Calculated properties

formula & space group & method & net magnetic moment μ [μB/atom] \\
\hline
monoclinic K$_2$SbAs$_3$Te$_2$ & P2$_1$/m, #11 & r²SCAN+rVV10 & 0.00 \\